crystal	space group	system	method	remark	result
In-Ga-Zn oxide (amorphous, 1:4:1 metal atomic ratio)	-	O atom (bonded to 1 In and 3 Ga; 3.99 Å from the defect) at interstitial H (charge -1; as a hydroxyl; nearest metals Zn at 2.4 Å, Ga at 2.5 Å, Zn at 2.6 Å, Ga at 2.6 Å and In at 3.1 Å)	HSE06 on r2SCAN geometries	such values missed their lab check; a learned potential made the glass; metals trap two of the electrons, and in HSE06 such forms are almost never as stable as charge +1; includes a lasting rearrangement of the glass	NQCC C_Q for ¹⁷O -2.44 MHz
wurtzite GaN	P63mc	interstitial Ru, charge +1, spin 1/2, about Cs symmetry, nucleus: Ga with 4 N at 1.94 to 1.95 Å, 4.12 Å from the atom with the most spin, mean of 2 alike	PBEsol on HSE06 geometries	this charge is never the stable one	⁶⁹Ga quadrupole coupling constant 11.0 MHz; integrated spin magnetization in the atom's Voronoi volume 0.002 electrons
α-cristobalite SiO2(101) with 4.9 single silanols per nm²	-	C atom (in a molecule with no bond to the surface; bonded to 2 H, C and Ru) of intact adsorbed RuCpEt(CO)2, coverage 0.61 per nm²	PBEsol ΔSCF on r2SCAN+rVV10 geometries	not checked against measurements	core-level C 1s binding-energy shift (relative to C bonded to 2 H, C and Ru in gaseous RuCpEt(CO)2) 0.21 eV
N on O's site near the interface of amorphous Al2O3 on amorphous InGaZnO4	-	2.5 Å into the amorphous InGaZnO4 from interface 1	r²SCAN	one site in one model; the glass itself may hold the carrier; includes a wider rearrangement of the stack; the same calculation in HSE06 missed its lab check	defect level (+5/-1) above EV of a-InGaZnO4 1.20 eV
In-Ga-Zn oxide (amorphous, 1:2:1 metal atomic ratio)	-	O atom (bonded to 2 Ga and 1 Zn; 2.82 Å from the defect) at an O vacancy holding two H (charge 0; as two H on metals; the missing O was bonded to 1 In, 1 Ga and 1 Zn; nearest metals Zn at 1.8 Å, Ga at 2.1 Å, In at 2.6 Å, Ga at 3.1 Å and Ga at 3.2 Å)	r²SCAN	such values missed their lab check; a learned potential made the glass	NQCC C_Q for ¹⁷O 5.14 MHz; ηQ 0.06
hydroxylated α-Al2O3(1-102) surface with 4.1 terminal and 4.1 bridging OH groups per nm²	-	C atom (in C5H7O2; bonded to O and 2 C; one of 2 alike) of reacted acetylacetone (enol) (split into C5H7O2 (on Al) and H (on O)), coverage 0.82 per nm²	r2SCAN ΔSCF on r2SCAN+rVV10 geometries	other products may be lower	C 1s core ionization energy (relative to the vacuum level of the surface with no adsorbate, calibrated using one experimental peak) 292.32 eV
In-Ga-Zn oxide (amorphous, 2:3:1 metal atomic ratio)	-	O atom (bonded to 1 In and 2 Ga; 3.56 Å from the defect) at an O vacancy holding one H (charge +1; as H on metal; the missing O was bonded to 1 In and 2 Ga; nearest metals Ga at 1.8 Å, In at 2.2 Å, Ga at 2.5 Å, Ga at 3.4 Å and Ga at 3.8 Å)	r²SCAN	such values missed their lab check; a learned potential made the glass	NQCC C_Q for ¹⁷O 4.93 MHz; ηQ 0.50
aqueous conversion of [Cd(CH2N5)2(H2O)4] (distorted octahedral, singlet, ligand bound by 2 ring N) to [Cd(CH2N5)2(H2O)3] (trigonal bipyramidal, singlet, ligand bound by 2 ring N)	-	balanced by liquid water; ligand, in any protonation state: 5-aminotetrazolate	ωB97M-V/SMD//B3LYP-D4 with no outer waters	not checked against measurements	change in standard Gibbs free energy at 25 °C -2.1 kJ mol⁻¹